compound  symmetry  theory  result
Ca4N2HBr  R-3m  PBEsol  elastic constant C33 88.57 GPa; elastic constant C44 32.55 GPa; Poisson's ratio (Hill average) 0.219; longitudinal speed of sound in a polycrystal 5.917 km/s; transverse speed of sound in a polycrystal 3.550 km/s; elastic Debye temperature 449.0 K
Ru3CaB2  P6/mmm  PBEsol  formation energy -0.25 eV/atom